Calculated properties

β-trisilicon tetranitride, substitutional phosphorus on the silicon site (P$_{\mathrm{Si}}$), charge 0, spin 1/2, about C1 symmetry, nucleus: Si with 4 N at 1.72 to 1.74 Å, 3.13 Å from the atom with the most spin by DD-PBE0 on HSE06 geometries (remark: this charge is never the stable one) => Voronoi atomic spin population ρ 0.029 electrons
reaction Ru(C2H5)Cp(CO)2* + O* → Ru(CH3CH)Cp(CO)2* + OH* on Ru(10-11) by optB88-vdW//rev-vdW-DF2 (remark: the same calculation in rev-vdW-DF2 missed its lab check) => reaction barrier referenced to the separately adsorbed reactants 1.54 eV
a shorted capacitor of tetragonal (P4mm) KNbO3 (001) between Ir(001) electrodes, 17 cation planes thick, ending in KO, fcc Ir strained to fit the film, abrupt single-domain model by r2SCAN+rVV10 (remark: not checked against measurements; carriers spilled into the film in r2SCAN+rVV10, so barriers and fields reflect a pinned band edge, not the interface) => P$_{z}$(film center)/P$_{z}$(bulk) 86 %
K + Zn system (two neutral atoms in free space), lowest electronic state found, relative to the separate atoms by scalar-relativistic CCSD(T) (remark: not checked against measurements) => two-body interaction energy at 1.1 Å separation 58.40 eV, two-body interaction energy at 1.2 Å separation 39.75 eV, two-body interaction energy at 1.3 Å separation 27.43 eV, two-body interaction energy at 1.4 Å separation 19.32 eV, two-body interaction energy at 1.5 Å separation 13.96 eV, two-body interaction energy at 1.6 Å separation 10.34 eV
Nb$_{3}$P [P4$_{2}$/n] by rev-vdW-DF2 => ω$_{max}$ (no LO–TO splitting) 386 cm⁻¹, zero-point vibrational energy 0.039 eV atom⁻¹, molar vibrational entropy at 298 K (per mole of formula units) 112.6 J/(mol K)
Mo thermal ALD on Mo(321) with MoCl$_{5}$ as the precursor and NH$_{3}$ as the co-reactant, doses: 10 Pa for 2 s then 100 Pa for 10 s, with 5 s purges by a mean-field microkinetic model on optB88-vdW//rev-vdW-DF2 (worse than guessing on published processes) (remark: this model missed its lab check; every site acts as a step edge in the model; saturation is unsure, as dense layers rebuild the surface; no growth of Mo; that may be false, as this functional puts deposition too far uphill) => net growth per cycle (GPC) of Mo at 400 °C -0.075 atoms/nm²
gas-phase dissociative electron attachment e⁻ + SiMe2(NMe2) → SiMe2⁻ + NMe2 by PBE0-D3(BJ)//ωB97X-D3(BJ) (remark: not checked against measurements) => thermochemical onset at 0 K 2.42 eV
wurtzite AlN with Sc on 41.7% of the cation sites, (0001) film at -3% biaxial strain, one quasi-random Al28Sc20N48 cell by LDA (remark: not checked against measurements) => a 3.203 Å, lattice constant c 5.097 Å
bare W(110), reaction Mo(PhEt)2 → C16H19Mo* + H* (by C-H scission; Mo(PhEt)2 = bis(ethylbenzene)molybdenum) at a full inhibitor layer of aniline (bound by aniline → C6H6N* + ½ H2; 2.0 per nm²), less one molecule per cell,, 1.48 nm² cell by r2SCAN+rVV10 (remark: not checked against measurements) => ΔE‡ (from the adsorbed state) 0.34 eV
amorphous In-Ga-Zn-O (In:Ga:Zn = 3:1:1), metal atom (of those within 4 Å) whose 1s level changes most at interstitial H (charge +1) by r2SCAN ΔSCF (remark: not checked against measurements; a learned potential made the glass; without the cell's charged background, about 0.2 eV higher per unit of positive charge; some sites include a lasting rearrangement of the glass) => In 3d binding energy minus its mean value in the defect-free film (averaged over 11 In sites) 0.26 eV, lowest In 3d binding energy shift among 11 In sites with respect to the In average in the defect-free film 0.06 eV, In 3d binding energy minus its mean over In atoms in the defect-free film, highest of 11 sites where the atom in question is In 0.54 eV, mean In 3d core-level binding-energy shift over the 4 sites bonded to 5 O (relative to the In mean in the defect-free film) 0.38 eV, mean In 3d core-level binding-energy shift over the 6 sites bonded to 6 O (relative to the In mean in the defect-free film) 0.17 eV
Ta(NH$_{2}$)F$_{4}$(ads) → TaF$_{4}$(ads) + NH$_{2}$(ads) on ε-TaN(10$\bar{1}$1) (N termination) by optB88-vdW//rev-vdW-DF2 (remark: the same calculation in rev-vdW-DF2 missed its lab check; an earlier saddle may be higher) => transition-state energy relative to the adsorbed reactant 0.58 eV
amorphous HfO$_{2}$ with 6.7 OH per 100 Å² of surface, reaction CH3S* + H* → MeSH at a full inhibitor layer of methanethiol (bound by MeSH + OH* → CH3S* + H2O; 3.3 per nm²), 1.19 nm² cell by transition-state theory on optB88-vdW//r2SCAN+rVV10 (remark: r2SCAN+rVV10 missed its lab check on layers' densities and losses; one patch of a glass that a learned potential made; with estimated vibrations) => −k$_{B}$ d ln k$_{des}$/d(1/T) of the gaseous product at 250 °C 1.27 eV, log10(k$_{des}$/s⁻¹) of the gaseous product at 250 °C 4.7
bare TiN(100) versus amorphous SiO2 with 4.1 OH per nm², initial uptake of MoOF4 with no inhibitor, precursor at 10 Pa by transition-state theory on rev-vdW-DF2//r2SCAN+rVV10 (no better than guessing on published processes) (remark: this method missed its lab check on sticking probabilities; first steps on ideal surfaces, not a film's selectivity; one patch of a glass that a learned potential made; the slab has a lower form; this approach missed its lab check on selectivity; uptake on TiN(100) may be too high) => orders of magnitude in uptake-rate ratio, TiN(100) over SiO$_{2}$, at 250 °C 0.7, orders of magnitude in uptake-rate ratio, TiN(100) over SiO$_{2}$, at 400 °C 1.5, orders of magnitude in uptake-rate ratio, TiN(100) over SiO$_{2}$, at 550 °C 2.1
amorphous InGaZnO4 of low density (4.75 g/cm³), O atom (bonded to 1 In and 2 Zn at 1.86 to 2.03 Å), defect-free, quenched sample 4 by r2SCAN (remark: such values missed their lab check; a learned potential made the glass) => ¹⁷O C_Q 5.25 MHz, EFG asymmetry parameter η 0.74
gaseous ScHEt, name: ethylhydridoscandium by ωB97M-V//ωB97X-D3(BJ) (remark: not checked against measurements; spin-contaminated) => adiabatic EA 0.65 eV
Zn vacancy with extra H near the interface of a-HfO$_{2}$ deposited on a-InGaZn$_{4}$O$_{7}$, 2.2 Å into the amorphous InGaZn4O7 from interface 1 by TASK (remark: one site in one model; the glass itself may hold the carrier; the passivant doesn't stay bonded at the defect; the defect moves or rebonds away from this site; includes a wider rearrangement of the stack; its depth differs with its charge; the same calculation in HSE06 missed its lab check) => E(+2/-1) − E$_{V}$, with E$_{V}$ of amorphous InGaZn$_{4}$O$_{7}$ 0.39 eV